| compound | system | theory | remark | result |
|---|---|---|---|---|
| Pca2₁ HfO2 with 6.25% La on cation sites, compensated by vacancies on 1.56% of O sites | (111) film, +3% biaxial strain, Hf30La2O63 SQS cell, single domain, axis 1 = long axis, axis 3 ∥ P (fluorite reference) | r²SCAN+rVV10 | - | clamped-ion piezoelectric constant e33 0.52 C/m²; internal-strain part of the piezoelectric constant e33 -2.96 C/m²; clamped-ion elastic constant C33 415 GPa |
| ZnO (wurtzite), Y content 4.17% of cation sites, compensating cation vacancies 2.08% of cation sites | zero external stress, random alloy modelled by one Zn45Y2O48 SQS, no domain walls | r²SCAN+rVV10 | - | clamped-ion piezoelectric constant e33 -0.64 C/m²; internal-strain part of the piezoelectric constant e33 2.05 C/m²; clamped-ion elastic constant C33 307 GPa |
| wurtzite GaN co-doped with Mg (12.5% of cation sites) and W (4.17% of cation sites) | zero external stress, random alloy modelled by one Ga40Mg6W2N48 SQS, no domain walls | r²SCAN+rVV10 | - | clamped-ion piezoelectric constant e33 -0.80 C/m²; internal-strain part of the piezoelectric constant e33 1.76 C/m²; clamped-ion elastic constant C33 428 GPa |
| wurtzite GaN co-doped with Li (16.7% of cation sites) and Ta (16.7% of cation sites) | zero external stress, random alloy modelled by one Ga32Li8Ta8N48 SQS, no domain walls | r²SCAN+rVV10 | functionals disagree widely | clamped-ion piezoelectric constant e33 -0.74 C/m²; internal-strain part of the piezoelectric constant e33 1.87 C/m² |
| orthorhombic Pca2_1 Hf0.5Zr0.5O2:Mg (3.12% of cation sites) with compensating vacancies on 1.56% and additional uncompensated vacancies on 1.56% of the O sites | fully relaxed (zero stress), one Zr16Hf15MgO62 SQS realization, single ferroelectric domain, Voigt axes 1 ∥ long lattice vector and 3 ∥ P counted from fluorite | r²SCAN+rVV10 | - | clamped-ion piezoelectric constant e33 0.61 C/m²; internal-strain part of the piezoelectric constant e33 -1.84 C/m²; clamped-ion elastic constant C33 431 GPa |
| wurtzite ZnO co-doped with Na (25% of cation sites) and B (25% of cation sites) | zero external stress, random alloy modelled by one Zn24Na12B12O48 SQS, no domain walls | r²SCAN+rVV10 | - | clamped-ion piezoelectric constant e33 -0.39 C/m²; internal-strain part of the piezoelectric constant e33 1.44 C/m²; clamped-ion elastic constant C33 292 GPa |
| polar orthorhombic (Pca21) HfO2 with Sr on 6.25% of the cation sites and Nb on 12.5% of the cation sites | stress-free, one quasi-random Hf26Nb4Sr2O64 cell, single domain, axis 1 the long one and 3 along the polarization as counted from fluorite | r²SCAN+rVV10 | - | clamped-ion piezoelectric constant e33 0.60 C/m²; internal-strain part of the piezoelectric constant e33 -1.80 C/m²; clamped-ion elastic constant C33 446 GPa |